Crystal, Space group, System, Functional, Remark, Conduction band minimum below the vacuum level [eV], expt.
AsNSr2Zn, P2_1/m, "(010) slab, t_film = 4.0 Å", hybrid DFT (HSE06), -, 1.9, -
Ca2SrTe3, P-3m1, "(10-10) slab, t_film = 11.8 Å", DFT-LDA, -, 2.7, -
AuI6Tl, C2/m, "(100) slab, t_film = 7.2 Å", DFT (r2SCAN), -, 5.2, -
h-BN, P63/mmc, "sheet, 1 layer", DFT (r2SCAN), -, 0.8, "BN (cubic, F-43m): electron affinity = -0.3 eV"
IrSF, P3m1, "sheet, 4 layers", r2SCAN+D3(BJ), doubtful, 3.9, -
AsAuKRb, Ama2, "(110) slab, t_film = 12.1 Å", DFT (r2SCAN), -, 2.3, -
KCO2H, Cmcm, "(100) surface, 11.7 Å film", HLE17, -, 3.3, -
BrCl6Cs2Cu, I4/mmm, "(100) slab, t_film = 3.7 Å", DFT (r2SCAN), -, 6.1, -
BrCl2CsPb, P4/mbm, "(100) slab, t_film = 7.7 Å", DFT (r2SCAN), -, 3.0, -
F2H3K5, C2/m, "(010) slab, t_film = 3.8 Å", DFT (r2SCAN), -, 0.4, -
CrF6InSn, P3, "nanosheet, 1-layer-thick film", vdW-DF, doubtful, 5.5, -
α-Na2O4U, -, "(100) slab, t_film = 14.2 Å", DFT (PBEsol), -, 4.0, -